At the ωB97X-D3(BJ) level, gaseous Nb(tBu)F4⁻ (doublet, anion of: (tert-butyl)tetrafluoroniobium) shows a largest F–Nb–F bond angle of 177 deg.